Computed values

- glassy InGaZnO4, O atom (bonded to 1 In, 1 Ga and 1 Zn; 3.17 Å from the defect) at interstitial H (charge +1; as a hydroxyl; nearest metals Ga at 2.5 Å, Zn at 2.5 Å, Zn at 2.5 Å, Zn at 2.6 Å and Ga at 3.0 Å): r²SCAN (remark: such values missed their lab check; a learned potential made the glass) quadrupole coupling C_Q of ¹⁷O 3.94 MHz, field-gradient asymmetry η 0.73